* trigonal PdCuSn2 intermetallic [No. 164]: r2SCAN unscreened plasma energy of free electrons 7.38 eV, least unscreened plasma energy over polarisations 6.34 eV, lowest plasmon 14.51 eV, plasmonic quality −ε1/ε2 at 633 nm 0.64, sunlight absorbed by an opaque piece 26 %, daylight through a 10 nm film 19 %
* tetragonal La3Al2 intermetallic [No. 127]: r2SCAN unscreened plasma energy of free electrons 2.85 eV, least unscreened plasma energy over polarisations 2.15 eV, lowest plasmon 11.58 eV, plasmonic quality −ε1/ε2 at 633 nm 0.34, sunlight absorbed by an opaque piece 38 %, daylight through a 10 nm film 31 %
* orthorhombic zirconium nickel phosphide (Zr3NiP2) [No. 62]: r2SCAN unscreened plasma energy of free electrons 2.72 eV, least unscreened plasma energy over polarisations 1.87 eV, lowest plasmon 18.65 eV, sunlight absorbed by an opaque piece 48 %, daylight through a 10 nm film 25 %, width of hyperbolic range 0.00 eV
* YPt7Sn2Ge2 [I4/mmm]: r2SCAN unscreened plasma energy of free electrons 4.39 eV, least unscreened plasma energy over polarisations 2.86 eV, lowest plasmon 14.13 eV, plasmonic quality −ε1/ε2 at 633 nm 0.04, sunlight absorbed by an opaque piece 37 %, daylight through a 10 nm film 23 %
* tetragonal europium palladium copper phosphide (EuPdCuP2) [No. 119]: r2SCAN unscreened plasma energy of free electrons 3.80 eV, least unscreened plasma energy over polarisations 3.73 eV, lowest plasmon 16.10 eV, sunlight absorbed by an opaque piece 52 %, daylight through a 10 nm film 38 %, width of hyperbolic range 0.00 eV
* monoclinic rubidium copper scandium sulfide (Rb2Cu2ScS4) [No. 12]: r2SCAN unscreened plasma energy of free electrons 1.70 eV, least unscreened plasma energy over polarisations 0.19 eV, lowest plasmon 1.18 eV, width of clear window above plasmon 0.00 eV, sunlight absorbed by an opaque piece 78 %, daylight through a 10 nm film 81 %
* CaIn4 [C2/m]: r2SCAN unscreened plasma energy of free electrons 3.48 eV, least unscreened plasma energy over polarisations 2.88 eV, lowest plasmon 11.32 eV, plasmonic quality −ε1/ε2 at 633 nm 0.21, sunlight absorbed by an opaque piece 34 %, daylight through a 10 nm film 13 %
* orthorhombic Sr4AuGa3 intermetallic [No. 25]: r2SCAN unscreened plasma energy of free electrons 2.88 eV, least unscreened plasma energy over polarisations 1.52 eV, lowest plasmon 10.54 eV, plasmonic quality −ε1/ε2 at 633 nm 0.35, sunlight absorbed by an opaque piece 46 %, daylight through a 10 nm film 45 %